First-principles data

LiYPb (space group P63mc) / r2SCAN meta-GGA / volume per atom 23.9 Å3/atom
strontium thorate (space group #62) / r2SCAN meta-GGA / D_calc 7.19 g cm⁻³ / decomposition energy ΔE_d (compound minus competing phases) 76 meV per atom / cohesive energy 6.88 eV/atom; vs lab value: density 7.07 g/cm³ (orthorhombic perovskite, theoretical density)
MoNaS2 (space group #2) / HSE06 hybrid DFT / calculated energy band gap 1.46 eV
YLa2P2 (space group #107) / r2SCAN meta-GGA / volume per atom 29.9 Å3/atom
RbMo3As3 (space group P63/m) / r2SCAN meta-GGA / formation enthalpy -0.26 eV/atom
SnBaS2 (space group #9) / r2SCAN+rVV10 (remark: the crystal is unstable) / energy to release solid elemental sulfur 1.16 eV per S atom
Ti2NbSbTe5 (space group Cm) / r2SCAN+D4 / D_calc 6.52 g cm⁻³ / decomposition energy ΔE_d (compound minus competing phases) 104 meV per atom / density of states at the Fermi level 0.49 per eV per atom
MnCr3B2 (space group #42) / r2SCAN meta-GGA / magnetic moment 0.25 Bohr magnetons per atom
V2K2HCl5 (space group #38) / r2SCAN+U+rVV10 / volume per atom 22.9 Å3/atom
GdFeN6H12 (space group #148) / r2SCAN+rVV10 / formation enthalpy -0.42 eV/atom
perovskite GaLuO3 (space group #62) / r2SCAN meta-GGA / magnetic moment 0.00 Bohr magnetons per atom
caesium hexafluoroantimonate (space group #216) / HSE06 hybrid DFT / calculated energy band gap 8.18 eV